First-principles data

Task: estimate the DFT-r2SCAN result for Yb6Cu23 (Fm-3m, #225).
Answer: bulk modulus 96 GPa

Q: What does r²SCAN+D3 give for YSb4I15 (P-1, #2)?
A: The density is 4.90 g/cm³ and the energy above competing phases is 0 meV/atom.